Computed values

Mo<sub>2</sub>Ru<sub>3</sub>Co<sub>3</sub> (Amm2, orthorhombic), neutral Mo vacancy defect (site 1 of 2), vs. pure elements, 32 atoms/cell; PBEsol; defect formation energy 3.74 eV
Al<sub>8</sub>C<sub>3</sub>N<sub>4</sub> (R-3m, rhombohedral), H at the N position (site 2 of 2), substituted fraction x = 1/12; r2SCAN+D4; density of states N(E) averaged over approximately E<sub>F</sub> ± 0.4 eV 0.088 states/eV per atom
Fe<sub>6</sub>Pt<sub>2</sub>PdNi (P4mm, tetragonal); HSEsol; density of states N(E) averaged over approximately E<sub>F</sub> ± 0.4 eV 0.328 states/eV per atom; near-E<sub>F</sub> spin polarization -38.83 %; highest spin magnetic moment among all atomic sites 3.483 μB
Zr2AuAg (P4/mmm); PET-OMat-S (machine-learned potential); C<sub>11</sub> 94.70 GPa; C<sub>12</sub> 101.8 GPa; C<sub>13</sub> 112.9 GPa; C<sub>33</sub> 143.2 GPa; C<sub>44</sub> 57.63 GPa
Ti<sub>6</sub>Ga<sub>2</sub>P (P-62m, hexagonal), Ge at the Ga position, substituted fraction x = 1/6; optB86b-vdW (remark: doubtful: it includes the strain energy of another functional's geometry); ΔE<sub>sub</sub> -0.86 eV
Sc<sub>5</sub>CN<sub>4</sub> (I4/m, tetragonal); r2SCAN; mean atomic volume 11.6 A^3/atom
ZrMoSe<sub>3</sub>Te (P3m1, trigonal), Cl at the Se position (site 2 of 3), substituted fraction x = 1/12; SCAN+rVV10; density of states N(E) averaged over approximately E<sub>F</sub> ± 0.4 eV 0.498 states/eV per atom
ZrTiCu2Si4 (P4mm), neutral Zr vacancy, 32-atom cell, from the pure elements; r2SCAN; defect formation energy 4.70 eV
Sr<sub>3</sub>Bi<sub>2</sub>S<sub>4</sub>Te<sub>2</sub> (R-3m, rhombohedral), Ba at the Sr position (site 2 of 2), substituted fraction x = 1/9; r2SCAN+D3(BJ); computed maximum gap around the Fermi energy 1.292 eV; computed HOMO-LUMO energy gap ΔE<sub>HL</sub> 1.292 eV
TiSiGe (Fdd2, orthorhombic); r2SCAN; mean atomic volume 14.9 A^3/atom
Nb<sub>4</sub>InGaB<sub>2</sub> (P-6m2, hexagonal); r2SCAN+SOC; density of states N(E) averaged over approximately E<sub>F</sub> ± 0.4 eV 0.310 states/eV per atom
Mo<sub>3</sub>MnGa<sub>2</sub>C<sub>2</sub> (P3m1, trigonal), (11-20)-oriented surface, 6.0 Å thick layer; r2SCAN; E<sub>vac</sub> − E<sub>F</sub> 4.07 eV